self-consistent phonons (a learned potential corrected by r2SCAN, on DFT's structure as the potential relaxed it when warm) gives TaTi5C6 [C2/m, #12] (temperature: 300) a minimum static SCPH frequency in the supercell at room temperature with a machine-learned potential corrected to r2SCAN of 105 1/cm, a static-limit frequency of the lowest-lying mode that doubles the unit cell, from SCPH at room temperature with a machine-learned potential corrected to the r2SCAN level of 118 1/cm, a static frequency of the lowest-lying zone-centre optic mode at room temperature by SCPH with an interatomic potential corrected to the r2SCAN level of 187 1/cm, a lattice anharmonicity σ for thermal plus zero-point displacements at room temperature by SCPH with an r2SCAN-corrected machine-learning force field of 0.13, a V(300 K) from SCPH with an ML potential corrected to r²SCAN of 10.41 Å^3/atom and a SCPH lattice vibrational free energy at room temperature (r2SCAN-corrected machine-learned force field) of 64.8 meV per atom.

self-consistent phonons (a learned potential corrected by r2SCAN, on DFT's structure as the potential relaxed it when warm) gives Sc3GeS2 [Immm, #71] (temperature: 300) a minimum static SCPH frequency in the supercell at room temperature with a machine-learned potential corrected to r2SCAN of 51 1/cm, a static-limit frequency of the lowest-lying mode that doubles the unit cell, from SCPH at room temperature with a machine-learned potential corrected to the r2SCAN level of 84 1/cm, a static frequency of the lowest-lying zone-centre optic mode at room temperature by SCPH with an interatomic potential corrected to the r2SCAN level of 134 1/cm, a lattice anharmonicity σ for thermal plus zero-point displacements at room temperature by SCPH with an r2SCAN-corrected machine-learning force field of 0.19, a V(300 K) from SCPH with an ML potential corrected to r²SCAN of 19.08 Å^3/atom and a SCPH lattice vibrational free energy at room temperature (r2SCAN-corrected machine-learned force field) of 1.8 meV per atom.

self-consistent phonons (a learned potential corrected by r2SCAN, on DFT's structure as the potential relaxed it when warm) gives RuZr3O [Cmcm, #63] (temperature: 300) a minimum static SCPH frequency in the supercell at room temperature with a machine-learned potential corrected to r2SCAN of 1 1/cm, a static-limit frequency of the lowest-lying mode that doubles the unit cell, from SCPH at room temperature with a machine-learned potential corrected to the r2SCAN level of 1 1/cm, a static frequency of the lowest-lying zone-centre optic mode at room temperature by SCPH with an interatomic potential corrected to the r2SCAN level of 75 1/cm, a lattice anharmonicity σ for thermal plus zero-point displacements at room temperature by SCPH with an r2SCAN-corrected machine-learning force field of 0.23, a V(300 K) from SCPH with an ML potential corrected to r²SCAN of 16.94 Å^3/atom and a SCPH lattice vibrational free energy at room temperature (r2SCAN-corrected machine-learned force field) of -9.2 meV per atom.

self-consistent phonons (a learned potential corrected by r2SCAN, on DFT's structure as the potential relaxed it when warm) gives Sc2Ru12P7 [P-6] (temperature: 300) a minimum static SCPH frequency in the supercell at room temperature with a machine-learned potential corrected to r2SCAN of 55 1/cm, a static-limit frequency of the lowest-lying mode that doubles the unit cell, from SCPH at room temperature with a machine-learned potential corrected to the r2SCAN level of 55 1/cm, a static frequency of the lowest-lying zone-centre optic mode at room temperature by SCPH with an interatomic potential corrected to the r2SCAN level of 94 1/cm, a lattice anharmonicity σ for thermal plus zero-point displacements at room temperature by SCPH with an r2SCAN-corrected machine-learning force field of 0.17, a V(300 K) from SCPH with an ML potential corrected to r²SCAN of 13.94 Å^3/atom and a SCPH lattice vibrational free energy at room temperature (r2SCAN-corrected machine-learned force field) of 9.1 meV per atom.